First-principles data

| formula | space group | system | method | remark | result |
|---|---|---|---|---|---|
| GaAl3Cd4As4O4 | P1 | on the lattice of Mg4Al3GaAs4O4 | r²SCAN | without LO-TO splitting | highest phonon wavenumber at q = 0 (without LO–TO splitting) 734 cm^-1 |
| NiCr | P4/mmm | - | r²SCAN | without LO-TO splitting | highest phonon wavenumber at q = 0 (without LO–TO splitting) 305 cm^-1 |
| LuBaO6I | P312 | - | WC | - | V/N 16.7 Å³ per atom |
| SnZnCu2Se2Te2 | Fmm2 | - | PBEsol+D3(BJ) | doubtful: it includes the strain energy of another functional's geometry | formation energy -0.17 eV/atom |
| Y6P3Te2S | C2/m | - | vdW-DF3-opt1 | - | density of states within about 0.4 eV of the Fermi energy 0.343 states/eV per atom; alloy formation enthalpy from the R-3m parent compounds Y2PTe and Y2PS 30.93 meV atom⁻¹ |
| GeSe | I4/mmm | at 2 GPa | LDA | - | density of states within about 0.2 eV of the Fermi energy 0.210 states/eV per atom; mean magnitude of the group velocity on the Fermi surface 7.258 10⁵ m/s |
| Sc2TaNbO8 | C2 | - | GGA-PBEsol | - | K_0 167 GPa |
| Hg4Pb2Se3S3 | P1 | +3% biaxial strain in the (001) plane | GGA-PBEsol | - | V/N 29.5 Å³ per atom |